Crystal  Space group  Case  Theory  Remark  Result
MgZrPd2  -  (110) film, about 9 Å thick  HSE06  doubtful  density of states within about 0.2 eV of the Fermi energy 0.542 states/eV per atom
YZr2Zn9  C2/m  Nb_Zr, 1 out of 6  HSE06  -  density of states within about 0.4 eV of the Fermi energy 0.506 states/eV per atom
Y6PAs5  C2/m  neutral V_As (site 1 of 3), 36-atom supercell  HSE06  -  density of states within about 0.4 eV of the Fermi energy 0.141 states/eV per atom
W2SiC  Pmm2  -  PBEsol  -  elastic-constant Debye temperature TD 393.0 K
Zr6VTe2  P-62m  Br_Te, x_Br = 25%  PBEsol  -  density of states within about 0.4 eV of the Fermi energy 0.917 states/eV per atom
La3Pt2In3 (10-10)  P-62m  d_slab = 20.2 Å  optPBE-vdW  -  WF 3.16 eV
Y3Sc2 (11-20)  R-3m  d_slab = 5.1 Å  HSEsol  -  density of states within about 0.2 eV of the Fermi energy 1.687 states/eV per atom
Mg3ZnO4  Imm2  Ga substituting for Zn, 1 in 4  PBEsol  -  substitutional energy 0.60 eV